Computed values

Task: estimate the RPBE-D3//r²SCAN+rVV10 result for TiI₄(ads) on bare α-phase Al₂O₃(0001) (molecular adsorption, coverage 0.73 nm⁻²) (remark: not checked against measurements; partly dissociated, with a bond stretched by over 18%; at best metastable, as a reacted form is lower in r2SCAN+rVV10).
Answer: Ead (negative values indicate attraction to the surface) -2.99 eV

Task: estimate the ωB97M-V/C-PCM//B3LYP-D4 result for Si-O hydrolysis of Si(OH)₃-OAl(OH)₂(H₂O) (Al silicate cluster) aided by H₃PO₄(aq) (explicit solvation by 3 further H2O, 1 mol dm⁻³ etchant, by an associative mechanism) (remark: this method missed its lab check; the metal has fewer neighbors than in many solids, so may react far more easily than its film; the metal may hold too few waters; forms with a further bridge, which can be much lower, were left out).
Answer: largest free energy barrier at 25 °C measured from the reactants or any preceding minimum 81.7 kJ/mol and log10 of the Eyring rate constant per bond (s⁻¹) at 25 °C and 1 M etchant -1.5

Q: What does rev-vdW-DF2 give for a parallel heterobilayer of PtSe₂ on ZrS₂ with AbC BcA stacking (stacking written from the bottom layer up, anion sites capitalized, lattice mismatch fully accommodated by strain) (remark: not checked against measurements)?
A: The potential step ΔV (upper minus lower vacuum) is 92.0 mV, the interlayer shear frequency ωS in the rigid-layer model is 13.5 cm-1 and the out-of-plane rigid-layer mode frequency is 32.4 cm-1.

Q: What does PBEsol give for AlN (wurtzite), B content 16.7% of cation sites ((0001) film, +3% biaxial strain, one Al₄₀B₈N₄₈ SQS) (remark: the same calculation in r2SCAN+rVV10 missed its lab check)?
A: The high-frequency relative permittivity ε∞ perpendicular to c is 4.85 and the high-frequency relative permittivity ε∞ along c is 4.92.

Task: estimate the HSE06 result for near-interface O vacancy in Si₂N₂O/Si(001) (d = 1.8 Å from interface 2 into a-Si₂N₂O, local coordination 2 × Si) (remark: one site in one model).
Answer: spin-only total magnetic moment of the supercell, charge state +1 1 μ_B, shortest Si–Si internuclear distance across the vacancy with defect charge q = +1 3.98 Å and Hirshfeld spin population of the most spin-polarized atom, Si, charge state +1 0.60 μ_B

Q: What does ωB97M-V//ωB97X-D3(BJ) give for gaseous Mo(NtBu)H2⁻ (anion of: (tert-butylimido)dihydridomolybdenum)?
A: The GS spin multiplicity is 4.

Q: What does ωB97M-V/SMD//B3LYP-D4 give for the third transition state in the aqueous cleavage of the Si-Ge bond of Si(OSiH3)(GeH3)2-GeH3 (a cluster model of SiGe under its native oxide) by HF2⁻ (3 further explicit waters, etchant at 1 mol/L, associative path; at this point: Si-F forms and H transfer)?
A: The IAO charge on the central Si atom is 1.20 e, the partial charge on the leaving germanium from intrinsic atomic orbital analysis is -0.37 e and the Si-F Wiberg bond order (forming bond) is 0.14.

Task: estimate the a collision-limit estimate on ωB97M(2)//PBE0-D3(BJ) result for the gas-phase reaction ZrCp2(NH2)2 → ZrCp2(NH2) + NH2 (remark: not checked against measurements).
Answer: log10(k∞,max/s⁻¹) at 200 °C -19.3, log10(k∞,max/s⁻¹) at 300 °C -12.8 and log10(k∞,max/s⁻¹) at 400 °C -8.3

Task: estimate the CCSD(T)//ωB97X-D3(BJ) result for the gas-phase dissociative ionization e⁻ + SiMe2(SMe) → SiMe(SMe) + CH3⁺ + 2 e⁻ (remark: not checked against measurements).
Answer: thermochemical onset at 0 K 11.92 eV

Task: estimate the PBE0-D3(BJ)/SMD//B3LYP-D4 with no outer waters result for the aqueous equilibrium [Sn(H2O)5]²⁺ + C2H7NO ⇌ [Sn(C2H8NO)(OH)(H2O)3]²⁺ + H2O (ligand, in any protonation state: ethanolamine) (remark: the same calculation in ωB97M-V/SMD missed its lab check; the method's mean absolute error on like measurements is 8.8 log units).
Answer: log10 of the stability constant at 25 °C 8.4

Task: estimate the PBEsol ΔSCF on r²SCAN+rVV10 geometries result for an N atom (bonded to N and C, and to 2 Mo of the surface) of intact adsorbed benzotriazole on O-covered Mo(110) (0.50 ML, threefold sites, 2×1) (adsorption density 0.89 nm⁻²) (remark: its lab check passed, but had no case like this).
Answer: BE(N 1s) relative to the Fermi edge with single-line experimental calibration 399.86 eV

Q: What does r²SCAN give for a Zn atom (bonded to 4 O; 3.86 Å from the defect) at an O vacancy (charge +2; the missing O was bonded to 1 Ga and 2 Zn; nearest metals Ga at 1.8 Å, Zn at 2.1 Å, Zn at 2.2 Å, Ga at 3.2 Å and Zn at 3.5 Å) in amorphous Ga-Zn oxide (Ga:Zn = 1:1) (remark: not checked against measurements; a learned potential made the glass; without the cell's charged background, about 0.2 eV higher per unit of positive charge; with the core hole its sign may differ)?
A: The Zn 1s binding energy shift in the initial-state approximation, relative to the Zn mean in the pristine film is 0.85 eV and the initial-state Zn 1s core-level binding energy shift relative to the same atom in the defect-free structure is 0.37 eV.

Q: What does HSE06 on r²SCAN geometries give for a Zn atom (bonded to 5 O at 1.94 to 2.23 Å) in amorphous GaZnO_x (Ga/Zn = 2/1) (sample 1, generated by quenching, no defect introduced) (remark: such values missed their lab check; a learned potential made the glass)?
A: The ⁶⁷Zn quadrupole coupling constant (C_Q) is -17.0 MHz.

Task: estimate the ωB97M-V/SMD//B3LYP-D4 result for the aqueous cleavage of the Si-O bond of SiF3-OAs(OH)2 (a cluster model of arsenic-doped oxide) by water (helped by H3PO4) (explicit solvation by 3 further H2O, 1 mol dm⁻³ etchant, by an associative mechanism) (remark: this method missed its lab check; in ωB97M-V/SMD it lies below a neighboring minimum, so is no barrier from that side).
Answer: free energy of the Si–O bond-breaking transition state TS4 relative to the isolated reactants at 25 °C 30.3 kJ/mol

Q: What does PBEsol give for a cluster of 2 Mo atoms on the bare RuO₂(110) surface (minimum-energy piled-up or vertical arrangement) (remark: the slab's magnetism may be an artefact)?
A: The minimum Mo–Mo distance within the cluster is 2.08 Å, the minimum distance to surface O atoms is 1.94 Å, the Bader net charge on the supported cluster (positive = electron-deficient) is 1.20 e, the Hirshfeld net spin population N↑ − N↓ of the cluster is 2.5 μ_B and the E_adh, frozen free-cluster reference (positive = bound) is 3.56 eV.

Q: What does transition-state theory on HSE06-D3(BJ)//r²SCAN+rVV10 give for RuO4 adsorbed on a full inhibitor layer of pivalic acid (bound by tBuCOOH + NH2* → C5H9O2* + NH3; 3.4 per nm²), less one molecule per cell, on a-Si₃N₄ with an areal density of 4.3 per nm² for NH₂ and 4.3 per nm² for NH (supercell area of 1.16 nm²) (remark: not checked against measurements; one patch of a glass that a learned potential made; the slab has a lower form; with estimated vibrations)?
A: The molecular desorption activation energy from the local Arrhenius slope at 250 °C is 0.57 eV, the common logarithm of k_des in s⁻¹ for the molecularly adsorbed species leaving intact at 150 °C is 8.6, the common logarithm of k_des in s⁻¹ for the molecularly adsorbed species leaving intact at 250 °C is 9.9 and the common logarithm of k_des in s⁻¹ for the molecularly adsorbed species leaving intact at 350 °C is 10.8.